tetragonal CsPb2Cl5(102) surface (space group I4/mcm) (terminated by Pb over 2 Cl, from the bulk band edges) was studied in r²SCAN+rVV10, where its CBM depth below vacuum equals 2.40 eV. Within HSE06, La2BiCuS5(101) surface (space group Pnma) (terminated by LaS over Bi, from the bulk band edges) is found to have a CBM depth below vacuum of 3.84 eV. The (0001) surface of BN (space group P63/mmc) (ending in BN over BN, from the bulk band edges) was studied in HSE06, where its CBM depth below vacuum equals 1.43 eV. Experiment gives BN (cubic, F-43m) an electron affinity of -0.3 eV. double perovskite Ba2CoMoO6(100) surface (terminated by CoMoO4 over O, from the bulk band edges) was studied in r²SCAN+U, where its CBM depth below vacuum equals 4.11 eV. rocksalt cesium hydride(110) surface (terminated by half a plane of CsH over CsH, from the bulk band edges) was studied in r²SCAN+rVV10, where its CBM depth below vacuum equals 0.85 eV. Within HSE06, ordered Hg0.75Cd0.25S(101) surface (space group I-42m) (terminated by half a plane of Hg over S, Hg, S and Cd, from the bulk band edges) is found to have a CBM depth below vacuum of 5.79 eV. Within HSE06, Ga2SnO4(010) surface (space group Ama2) (terminated by 2 Ga over 3 O, from the bulk band edges) is found to have a CBM depth below vacuum of 2.65 eV. Within HSE06, the (100) surface of UH8C14O6 (space group C2/m) (ending in O over 4 H, from the bulk band edges) is found to have a CBM depth below vacuum of 4.01 eV. Within r²SCAN+U, Na2TiCl4(010) surface (space group Pbam) (terminated by Na over Cl, from the bulk band edges) is found to have a CBM depth below vacuum of 2.38 eV. Within r²SCAN+rVV10, RbBaTaS4(100) surface (space group Pnma) (terminated by Rb over 2 S, S, Ta and BaS, from the bulk band edges) is found to have a CBM depth below vacuum of 2.81 eV. SrSn(PO4)2(20-1) surface (space group C2/c) (terminated by half a plane of Sr over O, from the bulk band edges) was studied in r2SCAN, where its CBM depth below vacuum equals 2.61 eV. The (10-11) surface of SrZnNiF6 (space group P-31c) (ending in F over SrF (out of SrF2) and Zn, from the bulk band edges) was studied in r²SCAN+U, where its CBM depth below vacuum equals 1.97 eV. monoclinic double perovskite strontium yttrium niobate(010) surface (terminated by O over O and SrO, from the bulk band edges) was studied in HSE06, where its CBM depth below vacuum equals 2.23 eV. Within r2SCAN, LiB13C2(010) surface (space group Imma) (terminated by half a plane of LiB over B, from the bulk band edges) is found to have a CBM depth below vacuum of 2.34 eV. Within HSE06, the (11-1) surface of MnOF2 (space group P21/c) (ending in F over F and MnF, from the bulk band edges) is found to have a CBM depth below vacuum of 5.32 eV. KTb2CuS4(011) surface (space group Cmcm) (terminated by Cu over S and S, from the bulk band edges) was studied in r2SCAN (remark: 4f levels left out), where its CBM depth below vacuum equals 3.89 eV. tetragonal CsAuI3 perovskite(101) surface (space group I4/mmm) (terminated by half a plane of Cs over 2 I, from the bulk band edges) was studied in r²SCAN+rVV10, where its CBM depth below vacuum equals 5.28 eV. Within r2SCAN, the (110) surface of Ag3PdF7 (space group Cm) (ending in F over Ag, F and F, from the bulk band edges) is found to have a CBM depth below vacuum of 5.70 eV. Within HSE06, the (100) surface of Rb2BeF4 (space group Pnma) (ending in Rb over F, from the bulk band edges) is found to have a CBM depth below vacuum of -1.30 eV. Within r2SCAN, NaSr3TaO6(01-12) surface (space group R-3c) (terminated by half a plane of NaSr over O, from the bulk band edges) is found to have a CBM depth below vacuum of -1.18 eV. Within HSE06, Rb2SrCr2O8(01-18) surface (space group R-3m) (terminated by 2 O over RbO, from the bulk band edges) is found to have a CBM depth below vacuum of 2.93 eV. Within HSE06, alpha-boron suboxide(0001) surface (terminated by 3 B over 3 B, from the bulk band edges) is found to have a CBM depth below vacuum of 5.00 eV. A (001)-oriented surface of lisiguangite (BiCuPtS3) (terminated by Cu over 2 S, from the bulk band edges) was studied in r2SCAN, where its CBM depth below vacuum equals 4.36 eV. Within r²SCAN+rVV10, the (100) surface of MgZnSe2 (space group P-4m2) (ending in ZnSe over MgSe, from the bulk band edges) is found to have a CBM depth below vacuum of 4.06 eV. rocksalt lead selenide(100) surface (space group Fm-3m) (terminated by PbSe over PbSe, from the bulk band edges) was studied in HSE06, where its CBM depth below vacuum equals 3.76 eV. In the lab, PbSe (Fm-3m) shows an electron affinity of 4.2 eV. A (010)-oriented surface of anorpiment (arsenic trisulfide) (terminated by S over S and As, from the bulk band edges) was studied in HSE06, where its CBM depth below vacuum equals 3.79 eV. Within r²SCAN+U, the (001) surface of Ba2CrO4 (space group Pnma) (ending in Ba over 2 O, from the bulk band edges) is found to have a CBM depth below vacuum of 0.51 eV. Within HSE06, the (010) surface of TlP5 (space group Pmc21) (ending in Tl over P, from the bulk band edges) is found to have a CBM depth below vacuum of 3.26 eV. Within r2SCAN, KCuNpS3(001) surface (space group Cmcm) (terminated by S over Np, from the bulk band edges) is found to have a CBM depth below vacuum of 4.37 eV. Within HSE06, the (110) surface of Rb2In3 (space group I4/mmm) (ending in half a plane of Rb over In, from the bulk band edges) is found to have a CBM depth below vacuum of 2.18 eV. Within r²SCAN+rVV10, the (110) surface of In3GaSb4 (space group P-43m) (ending in Sb over 2 In, from the bulk band edges) is found to have a CBM depth below vacuum of 4.54 eV. Within HSE06, SrCaCrF7(100) surface (space group Pnma) (terminated by F over CaF4, from the bulk band edges) is found to have a CBM depth below vacuum of 2.63 eV.